Simulation summary

Rh in Fm-3m, step along [001] on the (110) surface, unreconstructed, one layer high, from the vicinal (650) surface with terraces 14.7 Å wide; DFT (PBEsol); lowering of the step energy by relaxation (per period) 18 meV; number of missing neighbours per period (within 3.20 Å, beyond the terraces') 1; step period 3.77 Å; step height 1.33 Å